DFT results

TiYGe in I4/mmm, No. 139 by r2SCAN meta-GGA -> % change in a per 1% change in cell volume 0.35, % change in c per 1% change in cell volume 0.30
rammelsbergite (NiAs<sub>2</sub>) by r2SCAN meta-GGA -> % change in a per 1% change in cell volume 0.34, Δb/b (%) per 1% ΔV/V 0.30, % change in c per 1% change in cell volume 0.36
YAuGe in P63mc by r2SCAN meta-GGA -> % change in a per 1% change in cell volume 0.19, % change in c per 1% change in cell volume 0.62
In2GaAs3 in I-4m2 by r2SCAN+rVV10 -> % change in a per 1% change in cell volume 0.35, % change in c per 1% change in cell volume 0.31
RuB in Immm, No. 71 by r2SCAN meta-GGA -> % change in a per 1% change in cell volume 0.48, Δb/b (%) per 1% ΔV/V 0.25, % change in c per 1% change in cell volume 0.26
AgIn2AsSe2 in I-4m2 by r2SCAN+rVV10 -> % change in a per 1% change in cell volume 0.33, % change in c per 1% change in cell volume 0.33
Ga<sub>2</sub>Mo<sub>2</sub>C in P6<sub>3</sub>/mmc, No. 194 by r2SCAN meta-GGA -> % change in a per 1% change in cell volume 0.40, % change in c per 1% change in cell volume 0.21
Gd2S3-type Sc<sub>2</sub>O<sub>3</sub> in Pnma, No. 62 by r2SCAN meta-GGA -> % change in a per 1% change in cell volume 0.17, Δb/b (%) per 1% ΔV/V 0.23, % change in c per 1% change in cell volume 0.60
K3Ta3Si2O13 in P-62m by r2SCAN meta-GGA -> % change in a per 1% change in cell volume 0.29, % change in c per 1% change in cell volume 0.43
Sr<sub>6</sub>BiAlB<sub>6</sub>O<sub>18</sub> in R-3, No. 148 by r2SCAN meta-GGA -> % change in a per 1% change in cell volume 0.41, % change in c per 1% change in cell volume 0.18
InNi<sub>2</sub>Y<sub>2</sub> in Cmmm, No. 65 by r2SCAN meta-GGA -> % change in a per 1% change in cell volume 0.27, Δb/b (%) per 1% ΔV/V 0.32, % change in c per 1% change in cell volume 0.41
BiCa<sub>2</sub>O<sub>4</sub> in Pbam, No. 55 by r2SCAN meta-GGA -> % change in a per 1% change in cell volume 0.26, Δb/b (%) per 1% ΔV/V 0.51, % change in c per 1% change in cell volume 0.23
IrBa<sub>4</sub>O<sub>6</sub> in R-3c, No. 167 by r2SCAN meta-GGA -> % change in a per 1% change in cell volume 0.37, % change in c per 1% change in cell volume 0.26
GdTl<sub>9</sub>Te<sub>6</sub> in I4/m, No. 87 by r2SCAN+rVV10 -> % change in a per 1% change in cell volume 0.29, % change in c per 1% change in cell volume 0.41
VGaO<sub>4</sub> in C2/m, No. 12 by r2SCAN meta-GGA -> % change in a per 1% change in cell volume 0.23, Δb/b (%) per 1% ΔV/V 0.14, % change in c per 1% change in cell volume 0.62
Dy6FeTe2 in P-62m by r2SCAN+rVV10 -> % change in a per 1% change in cell volume 0.28, % change in c per 1% change in cell volume 0.43
BaNb<sub>2</sub>O<sub>11</sub>P<sub>2</sub> in R-3c, No. 167 by r2SCAN meta-GGA -> % change in a per 1% change in cell volume 0.38, % change in c per 1% change in cell volume 0.24
CuCd2GaSe4 in I-42m by r2SCAN+rVV10 -> % change in a per 1% change in cell volume 0.37, % change in c per 1% change in cell volume 0.26
NiAl3 in Pnma by r2SCAN meta-GGA -> % change in a per 1% change in cell volume 0.31, Δb/b (%) per 1% ΔV/V 0.32, % change in c per 1% change in cell volume 0.36
AuLaGe in P6<sub>3</sub>mc, No. 186 by r2SCAN meta-GGA -> % change in a per 1% change in cell volume 0.18, % change in c per 1% change in cell volume 0.64
AlCu in C2/m, No. 12 by r2SCAN meta-GGA -> % change in a per 1% change in cell volume 0.35, Δb/b (%) per 1% ΔV/V 0.33, % change in c per 1% change in cell volume 0.31
MoNb<sub>2</sub>O<sub>6</sub> in P2/c, No. 13 by r2SCAN+U -> % change in a per 1% change in cell volume 0.64, Δb/b (%) per 1% ΔV/V 0.17, % change in c per 1% change in cell volume 0.19
HfO<sub>5</sub>S in Pnma, No. 62 by r2SCAN meta-GGA -> % change in a per 1% change in cell volume 0.22, Δb/b (%) per 1% ΔV/V 0.43, % change in c per 1% change in cell volume 0.35
Mg3Au in P-3c1 by r2SCAN meta-GGA -> % change in a per 1% change in cell volume 0.33, % change in c per 1% change in cell volume 0.34
pseudobrookite Ti<sub>2</sub>MgO<sub>5</sub> by r2SCAN meta-GGA -> % change in a per 1% change in cell volume 0.22, Δb/b (%) per 1% ΔV/V 0.33, % change in c per 1% change in cell volume 0.45
CuB2O4 in I-42d by r2SCAN meta-GGA -> % change in a per 1% change in cell volume 0.30, % change in c per 1% change in cell volume 0.40
MnDyO<sub>3</sub> in Pnma, No. 62 by r2SCAN+U -> % change in a per 1% change in cell volume 0.43, Δb/b (%) per 1% ΔV/V 0.21, % change in c per 1% change in cell volume 0.36
VTe2 in C2/m by r2SCAN+rVV10 -> % change in a per 1% change in cell volume 0.09, Δb/b (%) per 1% ΔV/V 0.11, % change in c per 1% change in cell volume 0.80
ZnS<sub>2</sub>O<sub>7</sub> in P-1, No. 2 by r2SCAN meta-GGA -> % change in a per 1% change in cell volume 0.25, Δb/b (%) per 1% ΔV/V 0.06, % change in c per 1% change in cell volume 0.44
AlTb in Pbcm, No. 57 by r2SCAN meta-GGA -> % change in a per 1% change in cell volume 0.34, Δb/b (%) per 1% ΔV/V 0.30, % change in c per 1% change in cell volume 0.36
AuBaAs in P6<sub>3</sub>/mmc, No. 194 by r2SCAN+rVV10 -> % change in a per 1% change in cell volume 0.24, % change in c per 1% change in cell volume 0.52
CaNi2Si2 in I4/mmm by r2SCAN meta-GGA -> % change in a per 1% change in cell volume 0.35, % change in c per 1% change in cell volume 0.29